{"compound": "Ca3Re5O20", "space_group": "I-4", "method": "r2SCAN meta-GGA", "mean atomic volume [Å3/atom]": 14}
{"compound": "Zr3GeO8", "space_group": "I-42m", "system": "(105) face", "method": "r2SCAN meta-GGA", "surface energy σ [J/m^2]": 1.6}
{"compound": "PbBi", "space_group": "Cmcm", "system": "(111) face", "method": "optB86b-vdW", "work function φ [eV]": 4.0}
{"compound": "FeGeSi30", "space_group": "P1", "system": "(010) face", "method": "HSE06, as a correction to r²SCAN+rVV10", "HSE06 ionization potential of the most stable surface [eV]": 5.19, "HSE06 electron affinity [eV]": 3.97}
{"compound": "Ag2Al3C", "space_group": "P-3m1", "system": "(01-13) surface", "method": "r2SCAN meta-GGA", "work function φ [eV]": 4.0}
{"compound": "spinel CoCr2O4", "method": "r²SCAN+U", "density ρ [g cm⁻³]": 5.18, "formation energy ΔEcp relative to the most competing phases [meV/atom]": -81, "measured": "density = 5.14 g/cm³ (cubic)"}
{"compound": "ScTaN2", "space_group": "P6_3/mmc", "method": "HSE06 hybrid DFT", "theoretical bandgap [eV]": 0.2}
{"compound": "LuHfTaNbC4", "space_group": "P2/m", "method": "r2SCAN meta-GGA", "magnetization M [Bohr magnetons per atom]": 0.0}
{"compound": "NaLa2Lu3", "space_group": "P-3m1", "method": "DFT (PBEsol)", "ΔHf [eV atom⁻¹]": 0.1}
{"compound": "YZn12", "space_group": "I4/mmm", "method": "r2SCAN meta-GGA", "magnetization M [Bohr magnetons per atom]": 0.0}
{"compound": "Ba2Bi2O5", "space_group": "P-3", "method": "r2SCAN meta-GGA", "magnetization M [Bohr magnetons per atom]": 0.0}
{"compound": "Ba2CaTeO6", "space_group": "Fm-3m", "system": "(100) surface", "method": "r2SCAN meta-GGA", "surface energy σ [J/m^2]": 1.2}
{"compound": "MoB", "space_group": "Pnma", "system": "(001) face", "method": "r2SCAN meta-GGA", "surface energy σ [J/m^2]": 3.1}
{"compound": "PdSiSe", "space_group": "Pca2_1", "method": "r²SCANh", "theoretical bandgap [eV]": 0.6}
{"compound": "Ca3IrIn5", "space_group": "P-62m", "method": "r2SCAN meta-GGA", "incompressibility [GPa]": 51}
{"compound": "V5S8", "space_group": "C2/m", "system": "compare: elements", "method": "DFT-LDA", "theoretical LDA band gap [eV]": 0.00}
{"compound": "K2Cu7Sn2O12", "space_group": "C2/m", "method": "r²SCAN+U+rVV10", "ΔHf [eV atom⁻¹]": -1.2}
{"compound": "ScHf6TaGe16", "space_group": "P1", "method": "r2SCAN meta-GGA", "magnetization M [Bohr magnetons per atom]": 0.0}
{"compound": "W2CoGa", "space_group": "P4/nmm", "system": "(001) surface", "method": "r2SCAN meta-GGA", "work function φ [eV]": 4.5}
{"compound": "SnSiO4", "space_group": "I41/amd", "method": "r²SCAN, without spin-orbit coupling, over all directions", "electron effective mass [m_e]": 0.31}
{"compound": "Mg16Zn16Te31S", "space_group": "Cmm2", "system": "(010) surface", "method": "r2SCAN meta-GGA", "surface energy σ [J/m^2]": 0.3}
{"compound": "Fr3WAsSe3", "space_group": "Pnma", "method": "HSE06 hybrid DFT", "theoretical bandgap [eV]": 2.1}
{"compound": "K3La2Cd4As3Se4", "space_group": "P-3m1", "system": "(01-14) face", "method": "r2SCAN meta-GGA", "surface energy σ [J/m^2]": 0.4}
{"compound": "Ba3CaMgSi2N6", "space_group": "Fdd2", "method": "r2SCAN meta-GGA", "magnetization M [Bohr magnetons per atom]": 0.0}
{"compound": "Y5Ge4Se14", "space_group": "P-1", "method": "r²SCAN+rVV10", "mean atomic volume [Å3/atom]": 27}
{"compound": "CdBeO2", "space_group": "I-42d", "method": "r2SCAN meta-GGA", "shallow-donor binding energy in the hydrogenic effective-mass approximation [meV]": 44.9, "donor Bohr radius [Å]": 14.3, "ε_static (point-charge screening)": 11.2}
{"compound": "NaAgCl2", "space_group": "R-3m", "method": "an optimally tuned hybrid with spin-orbit coupling", "theoretical bandgap [eV]": 5.8}
{"compound": "FeCo7Cu2Te2", "space_group": "P-3m1", "method": "r2SCAN meta-GGA", "shear modulus of elasticity [GPa]": 25, "elastic modulus (E) [GPa]": 66}
{"compound": "Li14Pt5B10C10", "space_group": "R-3m", "method": "r²SCAN+D4", "shear modulus of elasticity [GPa]": 108, "elastic modulus (E) [GPa]": 262}
{"compound": "Ca2PtO4", "space_group": "Pbam", "system": "(201) face", "method": "r2SCAN meta-GGA", "IP [eV]": 3.5}
{"compound": "K7BaPdTa7O24", "space_group": "R3m", "method": "r²SCANh", "mean atomic volume [Å3/atom]": 13}
{"compound": "Sr4Ag7S8", "space_group": "P3m1", "method": "r2SCAN meta-GGA", "density ρ [g cm⁻³]": 5.14, "formation energy ΔEcp relative to the most competing phases [meV/atom]": 43, "atomisation energy per atom [eV atom⁻¹]": 3.74, "total DOS at the Fermi energy [per eV per atom]": 0.39}